First-principles data

* Rb2CdZn2S4 [C2/m], (010) surface, 7.7 Å film: r2SCAN+D4 ionization potential 4.92 eV
* KCuCl2, (11-20)-oriented slab, slab thickness of about 10 Å, indexed in the ordered cell, K atoms nearest the surface replaced with Rb: PBEsol ionization potential 5.09 eV